DFT results

According to r2SCAN meta-GGA, tetragonal CoTi$_{4}$Sb$_{2}$ (space group I4/mcm) has an enthalpy of formation of -0.50 eV/atom.
According to r2SCAN shifted to the HSE06 gap, orthorhombic Cr$_{2}$YS$_{4}$ (space group Imma) has a long-wavelength index of refraction of 2.64, a high-frequency dielectric constant ε$_{∞}$ of 6.94, a real refractive index (589 nm) of 3.21, a birefringence Δn at long wavelengths of 0.142, a Δn(589 nm) of 0.688 and an absorption threshold for vertical transitions at α = 1 μm⁻¹ of 2.03 eV.